rhombohedral CdSiN<sub>2</sub> [R3m], V<sub>N</sub><sup>0</sup> defect (4-fold site), 28-atom supercell; GGA-PBE; average nearest-neighbor outward relaxation at the defect site 0.015 angstrom; displacement d<sub>max</sub> of the most displaced host atom 0.273 angstrom
rhombohedral ordered Ge<sub>2.5</sub>Si<sub>0.5</sub>N<sub>4</sub> [R-3m], V<sub>Ge</sub><sup>0</sup> defect (4-fold site), 28-atom supercell; GGA-PBEsol; average nearest-neighbor outward relaxation at the defect site 0.151 angstrom; displacement d<sub>max</sub> of the most displaced host atom 0.179 angstrom
PtPdSi2 [Pmn21], neutral Si-on-Pt antisite, under +1.6% of biaxial strain in the (001) plane (on the ordered crystal's own axes), 32-atom cell; DFT-LDA; average nearest-neighbor outward relaxation at the defect site 0.014 angstrom; displacement d<sub>max</sub> of the most displaced host atom 0.162 angstrom
tetragonal LiBeAs [P4/nmm], V<sub>Li</sub><sup>0</sup> defect, 48-atom supercell; GGA-PBE; average nearest-neighbor outward relaxation at the defect site -0.014 angstrom; displacement d<sub>max</sub> of the most displaced host atom 0.080 angstrom
kesterite-type Cu<sub>2</sub>ZnSnS<sub>4</sub>, V<sub>Zn</sub><sup>0</sup> defect, 32-atom supercell; GGA-PBE; average nearest-neighbor outward relaxation at the defect site -0.047 angstrom; displacement d<sub>max</sub> of the most displaced host atom 0.096 angstrom
tetragonal CuInGeS<sub>4</sub> [I-4], Cu<sub>Ge</sub><sup>0</sup> defect, 35-atom supercell; GGA-PBE; average nearest-neighbor outward relaxation at the defect site 0.002 angstrom; displacement d<sub>max</sub> of the most displaced host atom 0.097 angstrom
cubic InTe [Fm-3m], V<sub>In</sub><sup>0</sup> defect, 32-atom supercell; GGA-PBEsol; average nearest-neighbor outward relaxation at the defect site 0.016 angstrom; displacement d<sub>max</sub> of the most displaced host atom 0.029 angstrom
monoclinic ordered Ge<sub>1.5</sub>Si<sub>1.5</sub>N<sub>4</sub> [Cc], Si<sub>Ge</sub><sup>0</sup> defect (site 1 of 3), 28-atom supercell; GGA-PBE; average nearest-neighbor outward relaxation at the defect site -0.084 angstrom; displacement d<sub>max</sub> of the most displaced host atom 0.098 angstrom